[r2SCAN shifted to the HSE06 gap] AgZnF6 (P-31c): calculated absorption onset relative to the band gap = 0.11 eV, threshold energy for direct absorption of 10 per micrometer = 1.76 eV, optical absorption coefficient for vertical transitions at a wavelength of 589 nm = 17 per μm, ideal solar cell efficiency for a 0.5 μm thick absorber with direct absorption only = 27.1 %